DFT-r2SCAN predicts that chalcopyrite LiGaTe2 [I-42d] has an E_form of -0.74 eV/atom.

r2SCAN+U predicts that Gd2MoO6 [C2/c] has an E_form of -3.12 eV/atom.